PdAu3Sn2 (C2/m) | PET-MAD-S 1.6 (machine-learned potential) | shear modulus (Hill average) 16.85 GPa | Young's modulus (Hill average) 47.46 GPa
open-framework Si (Si24) (Cmcm) | PET-OMat-S (machine-learned potential) | shear modulus (Hill average) 45.25 GPa | Young's modulus (Hill average) 113.0 GPa | energy relative to the Ia-3 structure -65.30 meV/atom | Poisson's ratio (Hill average) 0.248 | Vickers hardness (empirical estimate) 6.833 GPa | longitudinal speed of sound in a polycrystal 7.989 km/s [experiment: Si (Fd-3m): shear modulus = 65.97 GPa (298 K, quasi-isotropic), Young's modulus = 160 GPa (298 K), Poisson's ratio = 0.22 (polycrystal, polysilicon), Knoop hardness = 1100 kgf/mm² (298 K), longitudinal speed of sound = 9 km/s (anisotropic)]
Al3BAs4 (P-43m) | DFT-LDA | shear modulus (Hill average) 50.88 GPa | Young's modulus (Hill average) 127.7 GPa | elastic constant C11 135.0 GPa | elastic constant C12 62.76 GPa | elastic constant C44 64.04 GPa
Ba2FeNbO6 (P4/mmm) | CHGNet 0.3.0 (machine-learned potential) | shear modulus (Hill average) 62.32 GPa | Young's modulus (Hill average) 161.1 GPa | elastic constant C11 247.8 GPa | elastic constant C12 90.44 GPa | elastic constant C13 82.95 GPa | elastic constant C33 176.0 GPa
CuI2Na (P4/mmm) | DFT-LDA | shear modulus (Hill average) 17.12 GPa | Young's modulus (Hill average) 44.80 GPa | elastic constant C11 62.14 GPa | elastic constant C12 32.34 GPa | elastic constant C13 22.70 GPa | elastic constant C33 71.08 GPa
CGe4Si4Sn (R3m) | PET-OMat-S (machine-learned potential) | shear modulus (Hill average) 36.05 GPa | Young's modulus (Hill average) 92.42 GPa | elastic constant C11 109.2 GPa | elastic constant C12 48.05 GPa | elastic constant C13 43.29 GPa | elastic constant C33 153.5 GPa
CCd3Te (Pmmm) | MACE-MPA-0 (machine-learned potential) (remark: doubtful: it relaxed to a cell whose proportions differ from the given one's by over 8%) | shear modulus (Hill average) 16.48 GPa | Young's modulus (Hill average) 44.61 GPa
Pd6ScTa (P4/mmm) | PET-OMat-S (machine-learned potential) | shear modulus (Hill average) 83.44 GPa | Young's modulus (Hill average) 214.1 GPa | elastic constant C11 250.4 GPa | elastic constant C12 123.0 GPa | elastic constant C13 122.8 GPa | elastic constant C33 239.7 GPa
Ba2SrSn3O9 (P-3m1) | rigid-ion Morse (force field) | shear modulus (Hill average) 91.88 GPa | Young's modulus (Hill average) 230.0 GPa | elastic constant C11 278.8 GPa | elastic constant C12 93.22 GPa | elastic constant C13 91.16 GPa | elastic constant C33 279.3 GPa
Cl6Cs2Re (Fm-3m) | MACE-MPA-0 (machine-learned potential) | shear modulus (Hill average) 5.24 GPa | Young's modulus (Hill average) 13.17 GPa | elastic constant C11 18.37 GPa | elastic constant C12 4.35 GPa | elastic constant C44 4.30 GPa | Poisson's ratio (Hill average) 0.257
GeNiPdSi (Pm) | PET-OMat-S (machine-learned potential) | shear modulus (Hill average) 49.60 GPa | Young's modulus (Hill average) 132.6 GPa | Poisson's ratio (Hill average) 0.337 | longitudinal speed of sound in a polycrystal 5.128 km/s | transverse speed of sound in a polycrystal 2.544 km/s | elastic Debye temperature 349.4 K
YInAlN3 (P3m1) | PET-MAD-S 1.6+D3(BJ) (machine-learned potential) | shear modulus (Hill average) 105.3 GPa | Young's modulus (Hill average) 268.9 GPa | elastic constant C11 352.6 GPa | elastic constant C12 153.7 GPa | elastic constant C13 96.98 GPa | elastic constant C33 408.6 GPa